DFT results

Q: What does EAM (force field) give for PdAu<sub>7</sub> (space group Fm-3m, cubic)?
A: The enthalpy of mixing ΔH<sub>mix</sub> with respect to pure Fm-3m gold and Fm-3m palladium is -13.70 meV atom⁻¹, the ν<sub>VRH</sub> is 0.416, the longitudinal sound velocity v<sub>l</sub> (polycrystalline) is 3.382 km/s, the shear sound speed (polycrystalline) is 1.285 km/s and the Debye temperature derived from elastic moduli is 169.8 K.